First-principles data

RbBrF<sub>2</sub> (P6<sub>3</sub>/mmc), ε<sub>biax</sub> = -2% in the (0001) plane
functional: SevenNet-0 (machine-learned potential)
lowest zone-centre optic mode frequency (negative when imaginary): 21.91 cm^-1

WMoC<sub>2</sub> (Pmm2)
functional: HISS
lowest zone-centre optic mode frequency (negative when imaginary): 211.6 cm^-1

Na4RaP2 (R-3m), -3% uniaxial strain along [1-100]
functional: PET-MAD-S 1.6+D3(BJ) (machine-learned potential)
lowest zone-centre optic mode frequency (negative when imaginary): 40.85 cm^-1

silver indium telluride (R3m)
functional: PET-MAD-S 1.6 (machine-learned potential)
lowest zone-centre optic mode frequency (negative when imaginary): 27.55 cm^-1